First-principles data

At the HSE06-D3(BJ)//r²SCAN+rVV10 level, the reaction BH3(g) + H* → BH2* + H2(g) (exchange with a surface group; the two bonds swap partners) at a surface Si atom on Si(111) surface with H termination (1.15 nm² surface cell) (remark: not checked against measurements) shows a reactant adsorption energy (negative if bound) of -0.88 eV and a reaction energy with both reactants and products at infinite separation of 0.01 eV. According to ωB97M-V//r²SCAN+rVV10 with a CCSD(T) cluster correction, the reaction O-SiH(NMe2)2* + NH3 → O-SiH(NH2)(NMe2)* + HNMe2 (co-reactant's ligand exchange; following O-H* + SiH(NMe2)3 → O-SiH(NMe2)2* + HNMe2; the grafted Si is bonded to one O of the surface) on α-cristobalite SiO₂(101) with 4.9 single Si-OH groups per nm² (1.63 nm² surface cell) (remark: not checked against measurements) has a reactant adsorption energy (negative if bound) of -0.66 eV, a reaction energy with both reactants and products at infinite separation of 0.23 eV, an E_rxn with the gaseous product still adsorbed, relative to the separated reactants of -0.52 eV and a desorption energy of the gaseous product of 0.75 eV.